amorphous Si3N4 with 4.3 NH2 and 4.3 NH per nm², HfCl4 adsorbed on a full inhibitor layer of hexafluoroacetylacetone (enol) (bound by Hhfac + NH2* → C5HO2F6* + NH3; 1.7 per nm²), 1.16 nm² cell; r2SCAN+rVV10 (remark: not checked against measurements; one patch of a glass that a learned potential made; the slab has a lower form); molecular adsorption energy (negative if bound) -0.90 eV
zirconium-doped wurtzite AlN (6.25% of the cation sites) with 2.08% compensating cation vacancies, (0001) film at -2% biaxial strain, one quasi-random Al44Zr3N48 cell, single domain; r2SCAN+rVV10 (remark: not checked against measurements); elastic constant C11 400 GPa; elastic constant C12 170 GPa; elastic constant C13 118 GPa; elastic constant C33 354 GPa; elastic constant C44 103 GPa
ScAl7N8 [Cm], phosphorus substitutional on scandium (PSc), an ordered alloy; HSE06 hybrid DFT; distance from the P atom to its nearest neighbour, N (charge +2) 1.68 Å; displacement of the P atom from the lattice site (charge +2) 0.06 Å; distance from the P atom to its nearest neighbour, N (charge 0) 1.76 Å; displacement of the P atom from the lattice site (charge 0) 0.05 Å
clean Mo(110), reaction Mo(NMe2)4 → Mo(NMe2)3* + NMe2* (Mo(NMe2)4 = tetrakis(dimethylamido)molybdenum) at a full inhibitor layer of aniline (bound by aniline → C6H6N* + ½ H2; 2.6 per nm²), 1.54 nm² cell; rev-vdW-DF2//r2SCAN+rVV10 (remark: not checked against measurements; a structure isn't fully relaxed; from a constrained structure, not a true saddle); transition-state energy (relative to the separated reactants) 3.60 eV; activation barrier (from the adsorbed state) 4.27 eV; shift of the transition-state energy by the inhibitor (inhibited less uninhibited surface, each at its best site) 7.45 eV
germanium-doped wurtzite Al0.67Sc0.33N (18.8% of the cation sites) with 6.25% compensating cation vacancies, stress-free, one quasi-random Al20Sc16Ge9N48 cell, single domain; DFT-LDA (remark: not checked against measurements); piezoelectric constant e33 2.69 C/m²; piezoelectric constant e31 -0.57 C/m²; piezoelectric constant e15 -0.24 C/m²; piezoelectric constant e31,f of a clamped film -2.24 C/m²
gas-phase ion-pair formation e⁻ + Si(CH2Ph)(OMe)3 → Si(OMe)3⁺ + CH2Ph⁻ + e⁻; B2GP-PLYP-D3(BJ)//ωB97X-D3(BJ) (remark: not checked against measurements); thermochemical threshold energy at 0 K 8.74 eV
amorphous InGaZnO4 generated with a cooling rate of 3 K/ps, O atom (bonded to 2 In and 2 Zn at 2.00 to 2.15 Å), defect-free, quenched sample 5; r2SCAN with semicore states (remark: such values missed their lab check; a learned potential made the glass); quadrupole coupling C_Q of ¹⁷O -4.37 MHz
activated complex of the bimolecular gas-phase abstraction in which Al(CH3)2Cl and CH3 react to form Al(CH2)(CH3)Cl and CH4, doublet path; ωB97X-D3(BJ); C-H distance (breaking bond) 1.30 Å; C-H Mayer bond order (breaking bond) 0.55; C-H distance (forming bond) 1.41 Å; C-H Mayer bond order (forming bond) 0.48
atomic H adsorbed on hydroxylated tetragonal SrTiO3(001), SrO-ended, with 3.3 OH that bridge two Sr and 3.3 lattice OH per nm², coverage 0.83 per nm²; r2SCAN+rVV10 (remark: not checked against measurements; the program warned about an electronic state; a self-trapped state could be lower; the gap nearly closes, so it's sensitive to the cell and method; the real surface's reconstruction is left out; the surface is metastable, as it has a lower form); adsorption energy (negative if bound) -2.56 eV; adsorption energy (against half a free H2 molecule) -0.23 eV
a-Ga-Zn-O (cation ratio Ga:Zn = 1:1), Zn atom (neighbours O at 1.93, 1.94, 1.96 and 2.33 Å; nearest metal Zn at 2.89 Å; 2.58 Å from the defect) at interstitial H (charge +1; as a hydroxyl; nearest metals Ga at 2.4 Å, Ga at 2.6 Å, Zn at 2.6 Å, Zn at 2.6 Å and Zn at 2.6 Å); LAK ΔSCF on r2SCAN geometries (remark: not checked against measurements; a learned potential made the glass; includes a lasting rearrangement of the glass; without the cell's charged background, about 0.2 eV higher per unit of positive charge); core-level Zn 2p binding-energy shift (relative to its element's mean in the defect-free film) 0.77 eV
BeO [P6_3mc], 1/3[1-100](0001) slip, in the glide set; r2SCAN meta-GGA; slip vector length 1.554 Å
one adsorbed Cu atom at a B-type step (triangular microfacet) of Cu(111) with an alternating Cu–Ta step edge; transition-state theory on PBEsol with r2SCAN+rVV10's prefactor (remark: the same calculation in r2SCAN+rVV10 missed its lab check on barriers; the adatom is metastable, as it's lower once it enters or rearranges the surface; the added element's arrangement is assumed); rate per path of hopping along the step's foot (25 °C) 7.9 s⁻¹; rate per path of hopping along the step's foot (100 °C) 1700 s⁻¹; rate per path of hopping along the step's foot (250 °C) 740000 s⁻¹; rate per path of hopping along the step's foot (400 °C) 2.2e+07 s⁻¹